Computed values

r2SCAN meta-GGA gives Ir3In2S2 (R-3m) a ρ of 11.44 g/cm³, a ΔE vs. competing phases of 3 meV/atom, a cohesive energy (E_coh) of 4.99 eV atom⁻¹ and a D(EF) of 0.55 per eV per atom.

r2SCAN+rVV10 gives NbOBr3 (niobium oxide tribromide) (Ama2) a ρ of 4.14 g/cm³, a ΔE vs. competing phases of 99 meV/atom and a cohesive energy (E_coh) of 4.28 eV atom⁻¹.

r2SCAN+rVV10 predicts that ScTeCl (Cmcm) has a ρ of 4.16 g/cm³, a ΔE vs. competing phases of 38 meV/atom and a cohesive energy (E_coh) of 4.56 eV atom⁻¹.

DFT (PBEsol) predicts that Ba2Ru2AuB2 (I4/mmm) has a ρ of 7.87 g/cm³ and a D(EF) of 0.93 per eV per atom.

r2SCAN meta-GGA gives BaB2Se4 (Cccm) a ρ of 4.52 g/cm³, a ΔE vs. competing phases of 15 meV/atom and a cohesive energy (E_coh) of 4.36 eV atom⁻¹.

r2SCAN meta-GGA predicts that SrCaTe2O6 (P-1) has a ρ of 4.89 g/cm³, a ΔE vs. competing phases of 67 meV/atom and a cohesive energy (E_coh) of 4.60 eV atom⁻¹.

r2SCAN meta-GGA gives YPt5 (F-43m) a ρ of 16.96 g/cm³, a cohesive energy (E_coh) of 6.09 eV atom⁻¹ and a D(EF) of 0.849 per eV per atom.

r2SCAN meta-GGA gives hexagonal MnCoGe a ρ of 8.10 g/cm³, a ΔE vs. competing phases of 67 meV/atom, a cohesive energy (E_coh) of 4.12 eV atom⁻¹ and a D(EF) of 0.37 per eV per atom.

r2SCAN meta-GGA predicts that ScAuSi (P-6m2) has a ρ of 8.46 g/cm³, a cohesive energy (E_coh) of 4.84 eV atom⁻¹ and a D(EF) of 0.116 per eV per atom.

r2SCAN+rVV10 predicts that LiInTe2 (lithium indium ditelluride) (I4_1/amd) has a ρ of 5.75 g/cm³, a cohesive energy (E_coh) of 2.95 eV atom⁻¹ and a D(EF) of 0.217 per eV per atom. Measurements on LiInTe2 (tetragonal, I-42d) find a density of 4.87 g/cm³.

r2SCAN meta-GGA predicts that Cu3TaPdTe4 (P-42m) has a ρ of 7.50 g/cm³, a ΔE vs. competing phases of 137 meV/atom and a cohesive energy (E_coh) of 3.84 eV atom⁻¹.

r2SCAN+rVV10 predicts that KCl3 (potassium trichloride) (P-3c1) has a ρ of 2.31 g/cm³, a ΔE vs. competing phases of 17 meV/atom and a cohesive energy (E_coh) of 2.48 eV atom⁻¹.

DFT (PBE) predicts that Zr2MoTc3 (P6_3/mmc) has a ρ of 9.05 g/cm³, a ΔE vs. competing phases of 16 meV/atom, a cohesive energy (E_coh) of 6.84 eV atom⁻¹ and a D(EF) of 1.19 per eV per atom.

r2SCAN meta-GGA gives KZn2ScTe4 (P-3m1) a ρ of 4.89 g/cm³, a ΔE vs. competing phases of 33 meV/atom and a cohesive energy (E_coh) of 3.11 eV atom⁻¹.

r2SCAN+D3 gives Na3NbS4 (I-43m) a ρ of 2.74 g/cm³ and a ΔE vs. competing phases of 30 meV/atom.

r2SCAN+rVV10 gives HgBi (P4/mmm) (NSP calculation) a ρ of 12.46 g/cm³, a cohesive energy (E_coh) of 1.48 eV atom⁻¹ and a D(EF) of 0.507 per eV per atom.